Calculated properties

Within HSE06 hybrid DFT, MgLaAgSiGe (space group C222₁, no. 20) is found to have a formation enthalpy of -0.54 eV per atom. SnGe₃ (space group P-4m2, no. 115) was studied in DFT (PBEsol), where its formation enthalpy equals 0.04 eV per atom.